Calculated properties

r2SCAN molecular dynamics run on AlF3, recoiling F atom, α-AlF3 structure, bonded to 2 Al, 176-atom cell at 0 K, kicked along [-0.58 -0.37 0.94 1], 82° from pointing at a bonded neighbour, on a line that passes 0.9 Å from the F atom 2.8 Å ahead finished: greatest distance of the primary recoil atom from its original site for an initial kinetic energy of 11.9 eV = 1.98 angstrom, greatest distance of the primary recoil atom from its original site for an initial kinetic energy of 14.3 eV = 2.33 angstrom, greatest distance of the primary recoil atom from its original site for an initial kinetic energy of 17.2 eV = 2.72 angstrom, greatest distance of the primary recoil atom from its original site for an initial kinetic energy of 18.8 eV = 3.12 angstrom, greatest distance of the primary recoil atom from its original site for an initial kinetic energy of 20.6 eV = 3.67 angstrom
r2SCAN molecular dynamics run on Si3N4 (silicon nitride), N knock-on, β-Si3N4-type, C3-axis site, 3 Si neighbours, 182-atom cell, 0 K, knock-on aimed about 3° off one bond, toward its partner, 3° from the nearest bonded-neighbour direction, 87° to the c axis, miss distance 0.1 Å to the Si atom 1.7 Å ahead finished: greatest distance of the primary recoil atom from its original site for an initial kinetic energy of 35.7 eV = 2.09 angstrom, greatest distance of the primary recoil atom from its original site for an initial kinetic energy of 42.8 eV = 2.38 angstrom, greatest distance of the primary recoil atom from its original site for an initial kinetic energy of 46.9 eV = 2.52 angstrom, greatest distance of the primary recoil atom from its original site for an initial kinetic energy of 51.4 eV = 2.95 angstrom, greatest distance of the primary recoil atom from its original site for an initial kinetic energy of 56.3 eV = 3.56 angstrom, greatest distance of the primary recoil atom from its original site for an initial kinetic energy of 61.6 eV = 3.33 angstrom